Computed values

- GeMgSeTe [P4/mmm]: PET-OMAD-S (machine-learned potential) Voigt–Reuss–Hill shear modulus 34.53 GPa, VRH-averaged elastic modulus E 86.37 GPa, c11 98.12 GPa, c12 52.91 GPa, c13 20.26 GPa, c33 136.4 GPa